- NiPd3 (0 0 1) [C2/c, No. 15], 8.8 Å slab: DFT (r2SCAN) electronic density of states near the Fermi level (within about 0.2 eV) 0.928 states/eV per atom, spin polarization near the Fermi level -58.27 %, largest on-site spin moment 1.188 μ_B
- platinum digermanide (0 1 0) [Pnnm, No. 58], 12.4 Å slab: optB86b-vdW electronic density of states near the Fermi level (within about 0.2 eV) 0.436 states/eV per atom